LAK on r2SCAN geometries gives an In atom (neighbours O at 2.00, 2.05 and 2.15 Å; nearest metal Zn at 3.01 Å; 1.62 Å from the defect) with the most spin in its sphere at an O vacancy (charge +1; the missing O was bonded to 1 In and 3 Zn; nearest metals In at 1.6 Å, Zn at 1.9 Å, Zn at 2.3 Å, Zn at 2.4 Å and Ga at 3.6 Å) in melt-quenched amorphous InGaZnO4 (quench rate 270 K/ps) (remark: not checked against measurements; a learned potential made the glass; the isotropic part lacks core polarization; this form is never the stable one in HSE06) a ¹¹⁵In hyperfine tensor average (Axx + Ayy + Azz)/3 of 2104 MHz, a smallest-magnitude principal value of the ¹¹⁵In hyperfine tensor of 2014 MHz, a principal ¹¹⁵In hyperfine coupling constant of intermediate magnitude of 2016 MHz and a ¹¹⁵In HFCC (largest-magnitude principal component) of 2281 MHz.